DFT results

1. orthorhombic BaPd₂Si [Pmmn]: DFT-r2SCAN formation energy -0.8 eV per atom